Simulation summary

A Zn atom (neighbours O at 1.95, 1.98, 2.01 and 2.34 Å; nearest metal Zn at 2.79 Å; 2.11 Å from the defect) at an O vacancy (charge +1; the missing O was bonded to 1 In and 3 Zn; nearest metals In at 1.9 Å, Zn at 2.0 Å, Zn at 2.1 Å, Zn at 2.3 Å and Zn at 3.4 Å) in amorphous In-Zn mixed oxide with a molar In-to-Zn ratio of 1:3 was studied in HSE06 on r2SCAN geometries (remark: a learned potential made the glass; it may ionize in a larger cell; this form is never the stable one in HSE06), where its s-channel spin population in the atom's projector augmented-wave sphere equals 0.010 electrons, its np↑ − np↓ within the atomic PAW sphere equals 0.009 electrons and its on-site d spin population (PAW sphere) equals 0.003 electrons.
Within HSE06 on r2SCAN geometries, an In atom (neighbours O at 2.02, 2.07, 2.11, 2.13 and 2.39 Å; nearest metal Ga at 3.01 Å; 4.32 Å from the defect) at an O vacancy (charge +1; the missing O was bonded to 1 In, 1 Ga and 1 Zn; nearest metals Ga at 1.7 Å, In at 2.2 Å, Zn at 3.0 Å, Zn at 3.4 Å and Zn at 3.8 Å) in low-density amorphous InGaZnO₄ (5.24 g/cm³) (remark: a learned potential made the glass; this form is never the stable one in HSE06) is found to have a s-channel spin population in the atom's projector augmented-wave sphere of 0.001 electrons, a np↑ − np↓ within the atomic PAW sphere of 0.000 electrons and an on-site d spin population (PAW sphere) of 0.000 electrons.
Within LAK on r2SCAN geometries, a Zn atom (neighbours O at 1.96, 1.97, 1.98 and 2.05 Å; H at 1.84 Å; nearest metal Zn at 2.89 Å; 1.84 Å from the defect) at interstitial H (charge 0; as H on metal; nearest metals Zn at 1.8 Å, Zn at 1.8 Å, Zn at 2.7 Å, Zn at 2.9 Å and Zn at 2.9 Å) in amorphous Ga-Zn mixed oxide with a molar Ga-to-Zn ratio of 1:5 (remark: a learned potential made the glass; this form is never the stable one in HSE06) is found to have a s-channel spin population in the atom's projector augmented-wave sphere of -0.010 electrons, a np↑ − np↓ within the atomic PAW sphere of -0.004 electrons and an on-site d spin population (PAW sphere) of 0.067 electrons.
A Ga atom (neighbours O at 1.81, 1.82, 1.84 and 1.89 Å; nearest metal Zn at 2.79 Å; 4.6 Å from the defect) at an O vacancy (charge +1; the missing O was bonded to 1 In, 1 Ga and 1 Zn; nearest metals Ga at 1.7 Å, In at 2.1 Å, Zn at 2.4 Å, In at 3.5 Å and In at 3.5 Å) in a-InGaZnO (In:Ga:Zn = 1:1:4) was studied in HSE06 on r2SCAN geometries (remark: a learned potential made the glass; it may ionize in a larger cell; this form is never the stable one in HSE06), where its s-channel spin population in the atom's projector augmented-wave sphere equals 0.004 electrons, its np↑ − np↓ within the atomic PAW sphere equals 0.006 electrons and its on-site d spin population (PAW sphere) equals 0.002 electrons.
An O atom (neighbours Ga at 1.81 Å (which has 3 O), Ga at 1.90 Å (5 O), In at 2.28 Å (6 O); 2.92 Å from the defect) at an O vacancy (charge +1; the missing O was bonded to 2 In and 1 Ga; nearest metals Ga at 2.0 Å, In at 2.3 Å, In at 2.4 Å, Ga at 2.9 Å and In at 3.5 Å) in amorphous In-Ga mixed oxide with a molar In-to-Ga ratio of 3:1 was studied in HSE06 on r2SCAN geometries (remark: a learned potential made the glass; it may ionize in a larger cell; this form is never the stable one in HSE06), where its s-channel spin population in the atom's projector augmented-wave sphere equals 0.005 electrons and its np↑ − np↓ within the atomic PAW sphere equals 0.027 electrons.
Within r2SCAN, an O atom (neighbours Ga at 1.86 Å (which has 4 O), Ga at 1.93 Å (5 O), In at 2.04 Å (5 O); 2.59 Å from the defect) at interstitial H (charge 0; as unbonded H; nearest metals Ga at 2.2 Å, Ga at 2.9 Å, Ga at 3.0 Å, Ga at 3.1 Å and Ga at 3.1 Å) in amorphous In-Ga oxide (In:Ga = 1:5) (remark: a learned potential made the glass; this form is never the stable one in HSE06) is found to have a s-channel spin population in the atom's projector augmented-wave sphere of 0.001 electrons and a np↑ − np↓ within the atomic PAW sphere of 0.032 electrons.
An In atom (neighbours O at 2.09, 2.16, 2.16, 2.31 and 2.57 Å; nearest metal Ga at 3.18 Å; 2.05 Å from the defect) with the most spin in its sphere at an O vacancy holding one H (charge 0; as H on metal; the missing O was bonded to 1 In, 1 Ga and 2 Zn; nearest metals In at 2.0 Å, In at 2.0 Å, Zn at 2.1 Å, Ga at 2.6 Å and Zn at 3.3 Å) in a-InGaZnO (In:Ga:Zn = 1:1:2) was studied in LAK on r2SCAN geometries (remark: a learned potential made the glass; it may ionize in a larger cell; this form is never the stable one in HSE06), where its s-channel spin population in the atom's projector augmented-wave sphere equals 0.069 electrons, its np↑ − np↓ within the atomic PAW sphere equals 0.044 electrons and its on-site d spin population (PAW sphere) equals 0.009 electrons.
Within LAK on r2SCAN geometries, an O atom (neighbours Ga at 1.81 Å (which has 3 O), In at 2.11 Å (6 O), In at 2.15 Å (6 O); 3.21 Å from the defect) at an O vacancy (charge +1; the missing O was bonded to 2 In and 1 Ga; nearest metals Ga at 2.0 Å, In at 2.3 Å, In at 2.7 Å, Zn at 3.6 Å and Ga at 3.8 Å) in a-InGaZnO (In:Ga:Zn = 10:1:1) (remark: a learned potential made the glass; this form is never the stable one in HSE06) is found to have a s-channel spin population in the atom's projector augmented-wave sphere of 0.007 electrons and a np↑ − np↓ within the atomic PAW sphere of 0.066 electrons.